DFT results

1. UMgB2O7 in Pbcm, #57: r2SCAN occupation n_2p per O atom 4.8, DOS-weighted average of E − E_VBM over occupied O 2p states -2.47 eV
2. SrCoRuO6 in P312: r2SCAN+U shifted to the HSE06 gap real part of the refractive index at 589 nm with the electric field perpendicular to c 2.20, RI at 589 nm (along c) 2.54
3. Cu2GeSe3 in Cmc21: r2SCAN elastic constant C11 114 GPa, elastic constant C12 49.3 GPa, elastic constant C13 37.1 GPa, elastic constant C22 110 GPa, elastic constant C23 38.1 GPa, elastic constant C33 130 GPa
4. Zr4GeP in P4/mcc: r2SCAN R at λ = 450 nm 48 %, R at λ = 550 nm 52 %, R at λ = 633 nm 55 %, R at λ = 650 nm 56 %
5. intermetallic Y2AuSn in P21/m, #11: r2SCAN average QTAIM atomic volume of Y 17.1 Å^3, average QTAIM atomic volume of Au 33.5 Å^3, average QTAIM atomic volume of Sn 36.4 Å^3
6. intermetallic La3Ir3Ga8 in Immm, #71: r2SCAN theoretical electronic band gap 0.00 eV
7. C13H18F3NO4 in P21, #4: r2SCAN+rVV10 shifted to the HSE06 gap principal refractive index at 589 nm (axis inclined 16° to c) 1.58, RI at 589 nm (vibration direction 28° from a) 1.61, b-axis refractive index at 589 nm 1.64
8. TaPd2Se3 in P21/m: r2SCAN+rVV10 maximum ρλ over the transport axes 132 ×10⁻¹⁶ Ω m²
9. barium thorium cadmium antimonide (Ba2ThCd2Sb4) in C2/m, #12: r2SCAN+rVV10 electron effective mass mn* (density of states) 0.34 m_e, electron effective density of states (Nc) at room temperature 5e+18 cm^-3, CB1–CB2 separation 0.70 eV, hole effective mass 0.38 m_e, valence band DOS mass 0.66 m_e, effective DOS Nv (T = 300 K) 1.3e+19 cm^-3
10. yttrium nickel gold silicide (Y2Ni3AuSi4) in P-4m2, #115: r2SCAN electric field gradient Vzz at Y 2.72 ×10²¹ V/m², EFG asymmetry (Y) 0.31
11. Rb2SeOF4 in Cmcm, #63: r2SCAN average QTAIM atomic volume of Rb 24.9 Å^3, average QTAIM atomic volume of Se 13.7 Å^3, average QTAIM atomic volume of O 16.8 Å^3, average QTAIM atomic volume of F 15.9 Å^3
12. PdF2 in P3121: r2SCAN CBM effective mass 3.20 m_e
13. MnIr4 in I4/m: r2SCAN volume per atom 14.0 Å³/atom
14. intermetallic NbPt6Cu5 in Cmmm, #65: r2SCAN average QTAIM atomic volume of Nb 11.3 Å^3, average QTAIM atomic volume of Pt 17.3 Å^3, average QTAIM atomic volume of Cu 10.4 Å^3
15. intermetallic Sc2Ga2Al3 in C2/m, #12: r2SCAN elastic constant C44 82.1 GPa, elastic constant C55 55.8 GPa, elastic constant C66 62.7 GPa, elastic constant C15 3.1 GPa, elastic constant C25 0.0 GPa, elastic constant C35 -2.2 GPa
16. thallium mercury iridium chloride (TlHgIrCl6) in P312, #149: r2SCAN shifted to the HSE06 gap + spin-orbit coupling theoretical absorption onset relative to the band gap 0.50 eV, direct absorption onset at α = 10 μm⁻¹ 3.52 eV, direct absorption coefficient at 589 nm 0.00 per μm, photovoltaic efficiency limit of a 0.5 μm film from direct optical transitions 4.2 %